Computed values

DD-PBE0 on HSE06 geometries gives Ru on Hf's site in monoclinic HfO2 (P21/c) (charge -1, spin 1/2, about C1 symmetry) a net spin on all the Hf atoms of 0.01 electrons, a net spin on all the O atoms of 0.13 electrons and a net spin on all the Ru atoms of 0.86 electrons.